Ba5Au2O8 (I4/mmm, #139)
functional: SevenNet-l3i5+D3(BJ) (machine-learned potential)
Hill-averaged shear modulus G_H: 33.84 GPa
Hill Young's modulus E_H: 88.98 GPa
C11: 123.0 GPa
C12: 89.70 GPa
C13: 37.50 GPa
C33: 147.2 GPa

ScNbP (Pnma, #62), (001) surface plane, film 12.3 angstroms in thickness
functional: PBEsol
surface energy per unit area: 2.1 J/m²

La3Cu (Imm2, #44), (100) surface plane, film 7.2 angstroms in thickness
functional: PBEsol
vacuum work function: 2.9 eV

MgLaCu2Ga2 (P-3m1, #164), (10-10) surface plane, film 11.0 angstroms in thickness
functional: PBEsol
vacuum work function: 4.3 eV

L12 NbRu3, Rh incorporated on the Nb sublattice, 1 in every 8 substituted
functional: BEEF-vdW
remark: doubtful: it includes the strain energy of another functional's geometry
substitution energy E_sub: 1.3 eV

Pd5Ag3 (Fmmm, #69)
functional: PBEsol
volume: 15 Å^3/atom

In6CN2 (P-1, #2)
functional: r2SCAN
D(E) averaged from about 0.4 eV below to about 0.4 eV above E_F: 0.216 states/eV per atom

Pb3Ti2SnO9 (Pmm2, #25), neutral vacant Ti site, supercell size: 30 atoms
functional: HSEsol
calculated largest gap near E_F: 2.063 eV
calculated HOMO-LUMO gap: 0.349 eV

Cs4Ti3S14 (C2/c, #15)
functional: HSE06
calculated largest gap near E_F: 2.343 eV
calculated HOMO-LUMO gap: 2.343 eV

InGeTe3 (P-31m, #162), two-dimensional (2D) nanosheet, 1L
functional: rVV10
electron band mass: 0.10 m0

Co2ZrSi2 (I4/mmm, #139), Na incorporated on the Zr sublattice, 1 in every 5 substituted
functional: PBEsol
D(E) averaged from about 0.4 eV below to about 0.4 eV above E_F: 0.534 states/eV per atom

Ga2GeO5 (Pnnm, #58)
functional: r2SCAN
lattice parameter along the a axis: 8.119 Å
b-axis lattice constant: 8.286 Å
c lattice constant: 5.842 Å

La3GeSe2 (Immm, #71), neutral La self-interstitial, pure-element reservoirs, 30-atom supercell
functional: SOGGA
remark: doubtful: it includes the strain energy of another functional's geometry
energy of formation: 2.8 eV

CaCu2GeS4 (I-42m, #121)
functional: PBEsol
C13: 61.69 GPa
C33: 60.40 GPa
C44: 21.00 GPa
Poisson's ratio (Voigt–Reuss–Hill average): 0.393
speed of sound (longitudinal, polycrystalline): 4.792 km s⁻¹
transverse sound velocity v_t of the polycrystalline aggregate: 2.013 km s⁻¹

Cd4HgO5 (C2/m, #12)
functional: r2SCAN
lattice parameter along the a axis: 11.12 Å
b-axis lattice constant: 3.349 Å
c lattice constant: 8.217 Å
ρ: 9.123 g/cm³
average nearest-neighbor distance: 2.345 Å
cell angle beta (conventional cell): 119.7 degrees

Nb4AlSiC2 (P-6m2, #187)
functional: MACE-MPA-0 (machine-learned potential)
bulk modulus: 174 GPa

FeCoNi2B2 (Cm, #8), Ir incorporated on the Co sublattice, 1 in every 6 substituted
functional: r2SCAN
lattice parameter along the a axis: 7.008 Å
b-axis lattice constant: 4.217 Å
c lattice constant: 5.028 Å
average bond length at the dopant site (15 nearest neighbors): 2.526 Å
lattice volume change on a per-atom basis: 1.864 %

scheelite-type ZrSiO4, Cd incorporated on the Si sublattice, 1 in every 8 substituted
functional: LDA
total spin magnetic moment of the cell: 2 μ_B
maximum spin magnetic moment on a single atom: 0.209 μ_B

Co3PtAl4 (P4/mmm), Rh substituting for Co (site 3 of 3), 1 in 12
functional: SOGGA
D(E) averaged from about 0.4 eV below to about 0.4 eV above E_F: 0.470 states/eV per atom

Sr4CaBi2O2 (P4/mmm, #123)
functional: SevenNet-0 (machine-learned potential)
bulk modulus: 39 GPa

Ru2NiAl2 (I4mm, #107), (110) surface plane, film 4.2 angstroms in thickness
functional: MVS
calculated band-gap energy: 0.0 eV

CoIn2 (I4/mcm, #140)
functional: r2SCAN
remark: doubtful
D(E) averaged from about 0.4 eV below to about 0.4 eV above E_F: 0.627 states/eV per atom

Hf3Ta2Se10 (C2/m), sheet, 1 layer
functional: rVV10
energy of cleavage: 0.4 J/m²

Ti3Zr2C2N3 (C2/m, #12), (100) surface plane, film 4.5 angstroms in thickness
functional: vdW-DF-cx
vacuum work function: 3.7 eV